Computed values

Dy₆Ni₂Sn (No. 71)
functional: r2SCAN
hyperbolic window width: 0.00 eV
mean imaginary part of the interband dielectric function from 800 to 2500 nm: 39

LaAuIn₅ (No. 123)
functional: r2SCAN
hyperbolic window width: 0.00 eV
mean imaginary part of the interband dielectric function from 800 to 2500 nm: 49

Ba₂Zn₃Al₄Ge (No. 115)
functional: r2SCAN
hyperbolic window width: 0.00 eV
mean imaginary part of the interband dielectric function from 800 to 2500 nm: 35

Sr₄CaAu₅ (No. 123)
functional: r2SCAN
hyperbolic window width: 0.00 eV
mean imaginary part of the interband dielectric function from 800 to 2500 nm: 5.2

AgZn14Ga (Amm2)
functional: r2SCAN
hyperbolic window width: 0.00 eV
mean imaginary part of the interband dielectric function from 800 to 2500 nm: 28

BaLaPd2Ga2 (P-3m1)
functional: r2SCAN
hyperbolic window width: 0.00 eV
mean imaginary part of the interband dielectric function from 800 to 2500 nm: 37

Mg₂Hg (No. 62)
functional: r2SCAN
hyperbolic window width: 0.00 eV
mean imaginary part of the interband dielectric function from 800 to 2500 nm: 51

Pt₂CuSn₄ (No. 166)
functional: r2SCAN
hyperbolic window width: 0.00 eV
mean imaginary part of the interband dielectric function from 800 to 2500 nm: 44

Sr₃MgGa₂ (No. 123)
functional: r2SCAN
hyperbolic window width: 0.00 eV
mean imaginary part of the interband dielectric function from 800 to 2500 nm: 32

In₅Sn₂Bi₅ (No. 12)
functional: r²SCAN+rVV10
hyperbolic window width: 0.00 eV
mean imaginary part of the interband dielectric function from 800 to 2500 nm: 88

CrFe₂Ni (No. 35)
functional: r2SCAN
hyperbolic window width: 0.00 eV
mean imaginary part of the interband dielectric function from 800 to 2500 nm: 50

Li₂ZnGe (No. 194)
functional: r2SCAN
hyperbolic window width: 0.19 eV
mean imaginary part of the interband dielectric function from 800 to 2500 nm: 1.5